DFT-PBEsol predicts that ordered K3Zn0.5Cd0.5H5 [I-42m] has a bulk elastic modulus of 18 GPa.
DFT-PBEsol gives MgSn5Te6 [C2/m] (remark: without LO-TO splitting) a highest optical phonon frequency at Γ of 167 cm⁻¹.
HISS predicts that a (100) film of La2NBi (around 7 Å in thickness) has a theoretical band gap Eg of 0.0 eV.
WC predicts that Hf3Ti2W [Cmmm] has a ΔHf of 0.1 eV per atom.
DFT-r2SCAN predicts that Ti5MnPt6 [Immm] has a ΔHf of -0.9 eV per atom.
DFT-r2SCAN gives the (001) surface of AgAs2 [P21/c] (15.4 Å film) a surface energy of 0.8 J/m^2.
DFT-HSE06 gives Pb incorporated on the Sr sublattice (6-fold site) in Sr2MoO5 [C2/m] (site fraction 1/8) a theoretical largest Eg near the Fermi energy of 4.083 eV and a theoretical E_LUMO − E_HOMO of 4.083 eV.
DFT-HSE06 predicts that the (100) face of SrRuSi3 [I4mm] (t_film = 4.2 Å) has a work function φ of 3.7 eV.
PET-OMAD-S (machine-learned potential) predicts that the (11-20) surface of W3MoC4 [P-6m2] (7.2 Å film) has a surface energy of 3.9 J/m^2.
DFT (LDA) gives CsTlZn2Sb2 [P-3m1] a theoretical band gap Eg of 0.3 eV.
DFT-r2SCAN predicts that As incorporated on the Se sublattice (next to 1 Cd and 3 Hg) in Cd2HgSSe2 [P3m1] (site fraction 1/8) (remark: doubtful: the moment doesn't fit the electron count, so bands are partly filled on this k-mesh) has a net spin magnetization integrated over the cell of 0.556 Bohr magnetons and a largest local magnetic moment (spin contribution) of 0.137 Bohr magnetons.
In the lab, undoped LaPO4 (P21/c) shows a band gap of 8.7 eV. DD-r2SCANH predicts that Sn incorporated on the P sublattice in rhabdophane-type lanthanum phosphate (site fraction 1/6) (remark: doubtful: the run may have ended in a false, metastable or unconverged electronic or spin state) has a theoretical largest Eg near the Fermi energy of 5.607 eV and a theoretical E_LUMO − E_HOMO of 0.000 eV.
DFT-r2SCAN predicts that La3NiIn3Ge2 [P-62m] has a ΔHf of -0.7 eV per atom.
HSE12s predicts that the (110) face of SrAg2Al2 [P4/nmm] (t_film = 6.6 Å) (remark: doubtful: it includes the strain energy of another functional's geometry) has a surface energy of 0.8 J/m^2.
B3LYP gives neutral Zn on the Cd site in ordered Mg0.25Cd0.25Zn0.5Se [Pmm2] (32 atoms per supercell) a theoretical largest Eg near the Fermi energy of 2.567 eV and a theoretical E_LUMO − E_HOMO of 2.567 eV.
As measured, Y2Si2O7 (γ, P21/c) has a bulk modulus of 112 GPa (ceramic). DFT-PBEsol predicts that yttrium disilicate (Y2Si2O7) [P4_32_12] has a bulk elastic modulus of 155 GPa.
DFT-r2SCAN gives the (001) face of Hf2Sb [I4/mmm] (t_film = 9.4 Å) a surface energy of 2.5 J/m^2.
PET-OMAD-S (machine-learned potential) gives a neutral Hf-site vacancy in HfMoN [P3m1] (27-atom supercell, referenced to the pure elements) an E_form of 2.9 eV.
SevenNet-l3i5 (machine-learned potential) gives Ge incorporated on the In sublattice in MgInGaO4 [Imma] (site fraction 1/4) a substitution energy E_sub of 0.6 eV.
PBEsol+DMFT gives CaMgTi2O6 [R3] a long-time d-shell moment in the paramagnet (maximum over sites) of 0.000 Bohr magnetons and a largest instantaneous d-shell magnetic moment of 1.172 Bohr magnetons.
r2SCAN+SOC predicts that W incorporated on the Zr sublattice in zirconium disilicide (ZrSi2) [C2/c] (site fraction 1/10) has a density of states within about 0.4 eV of the Fermi energy of 0.316 states/eV per atom.
DFT-r2SCAN predicts that C incorporated on the P sublattice (5-fold site) in tungsten diphosphide (WP2) [Cmc2_1] (doped with 6.25% carbon) has a cell length a of 3.170 Å, a lattice constant b of 11.07 Å, a cell length c of 4.939 Å, an average nearest-neighbor distance at the doped site of 1.871 Å and a ΔV/V (per-atom volumes) of -2.368 %.
DFT-PBEsol predicts that Ba2CaScTi2O9 [P-3m1] has a volume of 13 Å³ per atom.
PBEsol+DMFT predicts that Pd4Ni [I4/mmm] has a long-time d-shell moment in the paramagnet (maximum over sites) of 0.703 Bohr magnetons, a largest instantaneous d-shell magnetic moment of 1.076 Bohr magnetons and a quasiparticle mass enhancement of 1.614.